Computed values

| crystal | symmetry | theory | result |
|---|---|---|---|
| As1 Bi3 P1 Sc5 | No. 44 | r²SCAN | average nearest-neighbor distance around As (CN = 6) 2.798 Å |
| As1 La8 P3 Se4 | No. 5 | r²SCAN | average nearest-neighbor distance around As (CN = 6) 3.039 Å; average nearest-neighbor distance around P (CN = 6) 2.995 Å |
| SrAsO3 | C2/m | HSE06 | average nearest-neighbor distance around As (CN = 6) 1.972 Å |
| ordered YSc3Sb0.5As3.5 | No. 44 | r²SCAN | average nearest-neighbor distance around As (CN = 6) 2.805 Å |
| As1 Bi5 Po6 Se3 | No. 8 | r2SCAN+D3(BJ) | average nearest-neighbor distance around As (CN = 6) 3.018 Å; average nearest-neighbor distance around Bi (CN = 6) 3.097 Å |
| Al1 As1 Ga2 P2 | No. 5 | PBEsol | average nearest-neighbor distance around As (CN = 6) 2.673 Å; average nearest-neighbor distance around P (CN = 6) 2.606 Å |
| Al10As5P3Sb2 | Pm | PBEsol | average nearest-neighbor distance around As (CN = 6) 2.603 Å; average nearest-neighbor distance around P (CN = 6) 2.551 Å |
| Y2Sc6Sb3As5 | Imm2 | r²SCAN | average nearest-neighbor distance around As (CN = 6) 2.854 Å |
| As2 La1 Sb4 Y5 | No. 1 | r²SCAN | average nearest-neighbor distance around As (CN = 6) 3.012 Å |
| As1 O16 P2 Sb1 Sc4 | No. 71 | HSE06 | average nearest-neighbor distance around As (CN = 6) 1.866 Å |
| As1 Ca1 Cu4 Sb1 | No. 65 | r²SCAN | average nearest-neighbor distance around As (CN = 6) 2.502 Å |
| As3 La8 P1 Se4 | No. 5 | r²SCAN | average nearest-neighbor distance around As (CN = 6) 3.046 Å; average nearest-neighbor distance around P (CN = 6) 2.998 Å |